compound; symmetry; system; method; remark; result
cubic GeBr4; P-43m; ε_biax = +4.5% in the (001) plane; LAK; doubtful; hole conductivity effective mass (directional harmonic mean) 2.463 mₑ
orthorhombic TiSi2O6; C222; P2 ordering, 33% unlike pairs; GGA-PBE; doubtful: it includes the strain energy of another functional's geometry; energy difference ΔE with respect to the C222 arrangement having 67% dissimilar-atom pairs 14.37 meV per atom